Computed values

Q: What does PW91 give for the neutral oxygen interstitial (O_i) in ordered In0.5Ga0.25Al0.25P (#111) (32-atom cell, from the pure elements) (remark: doubtful: it includes the strain energy of another functional's geometry)?
A: The E_f is -1.8 eV.

Task: estimate the r2SCAN+rVV10 result for a neutral Br vacancy (site 2 of 6) in PbBr2 (P3m1) (36-atom cell, Br-rich).
Answer: E_f 3.1 eV

Q: What does DFT-PBEsol give for a neutral vacancy on the vanadium sublattice (v_V) in ScVSi2S2 (#99) (24-atom cell, from the pure elements) (remark: doubtful: it includes the strain energy of another functional's geometry)?
A: The E_f is 2.2 eV.

Task: estimate the DFT-PBE result for a neutral vacancy on the vanadium sublattice (v_V) in Cs2SrV4O12 (cesium strontium vanadium oxide) (#123) (38-atom cell, from the pure elements) (remark: doubtful).
Answer: E_f 10.5 eV

Q: What does vdW-DF-C09 give for a neutral bismuth antisite on the indium site (Bi_In) in In2SbBi (#99) (32-atom cell, from the pure elements) (remark: doubtful: it includes the strain energy of another functional's geometry)?
A: The E_f is 0.5 eV.

Task: estimate the DFT-PBEsol result for a neutral vacancy on the aluminum sublattice (V_Al) (site 3 of 4) in a sheet of ordered AlTe0.5Se0.125S0.375 (32-atom cell, from the pure elements).
Answer: E_f 1.1 eV

Q: What does DFT-PBE give for a neutral vacancy on the aluminum sublattice (V_Al) in ordered Ga0.5Al0.5N (#156) (36-atom cell, from the pure elements) (remark: doubtful: it includes the strain energy of another functional's geometry)?
A: The E_f is 9.1 eV.

Q: What does MACE-MPA-0 (machine-learned potential) give for the neutral copper interstitial (Cu_i) in 2H-WS2 (#194) (24-atom cell, W-rich) (remark: doubtful: it includes the strain energy of another functional's geometry)?
A: The E_f is 0.9 eV.

Q: What does PET-OMat-S (machine-learned potential) give for a neutral vacancy on the sulfur sublattice (V_S) in CoSbS (#198) (24-atom cell, from the pure elements)?
A: The E_f is 2.7 eV.

Task: estimate the DFT (r2SCAN) result for a neutral vacancy on the boron sublattice (V_B) (site 1 of 3) in hP12-WB2 (48-atom cell, B-rich).
Answer: E_f 2.6 eV

Task: estimate the PBE+D3(BJ) result for a neutral vacancy on the iodine sublattice (V_I) in PI3 (#148) (32-atom cell, I-rich).
Answer: E_f 1.8 eV

Task: estimate the PET-MAD-S 1.6 (machine-learned potential) result for a neutral vacancy on the antimony sublattice (V_Sb) in Au2InSn2Sb (gold indium tin antimonide) (#115) (24-atom cell, from the pure elements).
Answer: E_f 0.2 eV